The etch step (*O)2SiF2 + HF(g) + NH3(g) → (*O)SiF3 + *OH + NH3(g) (HF breaking the Si-O back bond, with NH3 as the proton's relay; once the site has reacted with 1 HF) on amorphous SiO2 surface with an OH density of 4.1 nm⁻² (four-coordinate silicon site, initial bond distances 1.57 and 1.58 Å to fluorine, 1.59 and 1.61 Å to oxygen, 1.45 nm² cell) was studied in ωB97M-V//r2SCAN+rVV10 (remark: not checked against measurements; one patch of a glass that a learned potential made; one site of one small amorphous model; the surface is metastable, as it has a lower form), where its E_coads of both molecules before reaction (negative if bound) equals -1.63 eV, its ΔE_rxn (separated reactants → separated products) equals -0.60 eV, its energy of reaction from the isolated reactants to the adsorbed products, without desorption equals -1.15 eV and its reaction energy of the product desorption step equals 0.55 eV.